Formula	Space group	System	Method	net spin magnetization integrated over the cell [μ_B]	Highest spin moment of any atom [μ_B]
hexagonal Cd1 Cl1 H1 O1	P63mc	N atom occupying an O lattice site (N(O)), 1 in 8	GGA-PBEsol	1	0.162